[optB86b-vdW] Na2LiCu3Si6 (R32) (remark: doubtful: it includes the strain energy of another functional's geometry): E_form = 0.2 eV atom⁻¹
[r²SCAN] Cr3MnO8 (Cm): E_form = -2.0 eV atom⁻¹
[r²SCAN] Lu5IrIn4 (P4/mmm): E_form = -0.6 eV atom⁻¹
[GGA-PBEsol] Y2PdPtGa4Al8 (I4/mmm, #139): E_form = -0.6 eV atom⁻¹
[r²SCAN] Pb3SiC (Ima2, #46): E_form = 0.5 eV atom⁻¹
[DFT-LDA] K4Mg4As2BiSb (I4mm, #107) (remark: doubtful: it includes the strain energy of another functional's geometry): E_form = -0.6 eV atom⁻¹
[AM05] TaWAs2 (Imm2, #44) (remark: doubtful: it includes the strain energy of another functional's geometry): E_form = -0.3 eV atom⁻¹
[SCAN] InGaWO6 (P-31c, #163) (remark: doubtful: it includes the strain energy of another functional's geometry): E_form = -2.1 eV atom⁻¹
[PET-OMat-S (machine-learned potential)] Ag3Sn4 (P-3m1): E_form = 0.1 eV atom⁻¹
[SCAN] TaI3Br (C2/m) (remark: doubtful: it includes the strain energy of another functional's geometry): E_form = -0.8 eV atom⁻¹
[r²SCAN] AmBr3 (P6_3/m, #176): E_form = -2.0 eV atom⁻¹
[GGA-PBEsol] Hg4SnTe4Se (Cm): E_form = -0.1 eV atom⁻¹
[MACE-MPA-0 (machine-learned potential)] La2Fe17 (R-3m): E_form = 0.1 eV atom⁻¹
[SCAN] Na2Li2TiS2O2 (C2/m) (remark: doubtful: it includes the strain energy of another functional's geometry): E_form = -1.9 eV atom⁻¹
[GGA-PBEsol] Zn3STe2 (Imm2, #44): E_form = -0.5 eV atom⁻¹
[AM05] Cs2AgRhCl6 (Fm-3m, #225) (remark: doubtful: it includes the strain energy of another functional's geometry): E_form = -1.1 eV atom⁻¹
[r²SCAN+SOC] AuPd4Sb (R-3m): E_form = -0.1 eV atom⁻¹
[revTPSS] Pb2Ge2SSe3 (Cmmm, #65) (remark: doubtful: it includes the strain energy of another functional's geometry): E_form = -0.3 eV atom⁻¹
[r²SCAN] ordered Mg0.8Zn0.2Se (R-3m, #166): E_form = -1.3 eV atom⁻¹
[OFR2] YB12 (Fm-3m, #225): E_form = -0.3 eV atom⁻¹
[PET-OMat-S (machine-learned potential)] Mg2Pt2Ga3 (C2/m): E_form = -0.6 eV atom⁻¹
[GGA-PBEsol] MgSc3O (Cmmm, #65): E_form = -1.3 eV atom⁻¹
[vdW-DF3-opt1] Cu3PSe4 (I-42m): E_form = -0.1 eV atom⁻¹
[vdW-DF2] CdSbO2F (P21/m): E_form = -1.7 eV atom⁻¹